Simulation summary

Crystal; Space group; Theory; Result
cubic rubidium ruthenium sulfide Rb4RuS4; P-43m, cubic; PET-OMat-S (machine-learned potential); "shear modulus (Hill average) 5.96 GPa; Young's modulus (Hill average) 14.98 GPa; elastic constant C11 19.88 GPa; elastic constant C12 5.50 GPa; elastic constant C44 5.25 GPa; Poisson's ratio (Hill average) 0.257"
1T-tin diselenide; P-3m1, trigonal; r2SCAN+rVV10; "shear modulus (Hill average) 19.78 GPa; Young's modulus (Hill average) 49.33 GPa; elastic constant C11 112.3 GPa; elastic constant C12 30.68 GPa; elastic constant C13 12.66 GPa"